DFT results

[r2SCAN] Si dangling bond back-bonded to three Si atoms, plus added OH, near the Si₂N₂O/Si(001) interface, 1.0 Å into the Si from interface 2 (remark: one site in one model; the site was built around H, so may be tight; a lower structure may be missing; its depth differs with its charge; not checked against measurements): passivation ΔE referenced to molecular O₂ and H₂, midgap Fermi level of Si, negative if exothermic = -3.88 eV, energy change on passivation by H₂O, giving off 1/2 H₂, with the Fermi level at the centre of the silicon band gap (negative if energy is released) = -1.39 eV